DFT results

Task: estimate the a calculation of effective masses (r2SCAN on HSE06+D3's structure, without spin-orbit coupling) result for ZrSe3 (zirconium triselenide) (space group P21/m, no. 11).
Answer: electron effective mass in the lightest direction 0.12 mₑ, heaviest principal electron mass 6.60 mₑ, conduction-band density of states effective mass 1.37 mₑ, vertical energy gap from the conduction band edge to the next band up 0.45 eV, smallest splitting between the lowest and next conduction bands near the conduction band minimum 0.23 eV and direction-averaged hole mass 0.51 mₑ

Q: What does r2SCAN give for ZnIn2Se4 (zinc indium selenide) (space group Amm2, no. 38)?
A: The electron effective mass in the lightest direction is 0.12 mₑ, the heaviest principal electron mass is 0.16 mₑ, the conduction-band density of states effective mass is 0.13 mₑ, the vertical energy gap from the conduction band edge to the next band up is 0.80 eV, the smallest splitting between the lowest and next conduction bands near the conduction band minimum is 0.73 eV and the hole effective mass in the lightest direction is 0.26 mₑ.